Zr (P63/mmc), Be migration by the interstitial mechanism by DFT-r2SCAN -> magnetic moment of Be (at the transition state) 0 μB, relaxation volume (at the transition state) 9.6 Å³, shortest Be-Zr distance (at the transition state) 2.41 Å
titanium trialuminide (TiAl3) (I4/mmm), beryllium diffusion by exchange with a vacancy, replacing aluminum, with an aluminum-site vacancy as its partner by DFT-r2SCAN -> magnetic moment of Be (at the transition state) 0 μB, relaxation volume (at the transition state) -3.6 Å³, shortest Be-Al distance (at the transition state) 2.31 Å, shortest Be-Ti distance (at the transition state) 2.59 Å